First-principles data

| Crystal | Symmetry | Functional | Result | observed |
|---|---|---|---|---|
| BiTlSe₂ | #227 | r²SCAN | density 7.94 g/cm³; energy above competing phases 13 meV/atom; cohesive energy 2.85 eV/atom | - |
| TaKSe₂ | #194 | r2SCAN+rVV10 | density 7.04 g/cm³; cohesive energy 4.77 eV/atom | - |
| InSc₃O₆ | #146 | r²SCAN | density 4.80 g/cm³; energy above competing phases 44 meV/atom; cohesive energy 6.46 eV/atom | - |
| WCu₂Te₄ | #121 | r²SCAN | density 6.65 g/cm³; energy above competing phases 12 meV/atom; cohesive energy 3.64 eV/atom | - |
| SrPoSe₃ | #62 | vdW-DF-cx | density 6.07 g/cm³; energy above competing phases 106 meV/atom | - |
| Cs₃SbF₆ | #146 | r2SCAN+rVV10 | density 4.63 g/cm³; energy above competing phases 55 meV/atom; cohesive energy 3.86 eV/atom | - |
| BaAg2 | P6/mmm | r2SCAN+rVV10 | density 6.75 g/cm³; energy above competing phases -29 meV/atom; cohesive energy 3.10 eV/atom; states at Fermi level 0.33 per eV per atom | - |
| LiTiO2 | Pmc21 | r²SCAN | density 3.97 g/cm³; energy above competing phases 32 meV/atom; cohesive energy 5.83 eV/atom; states at Fermi level 0.09 per eV per atom | LiTiO2 (Fm-3m): density 3.8 g/cm³ (powder, cubic, disordered Li and Ti) |